DFT results

According to r2SCAN+U, MgCrO₄ (magnesium chromate) in Cmcm has a shear modulus μ of 48 GPa and a modulus of elasticity of 118 GPa.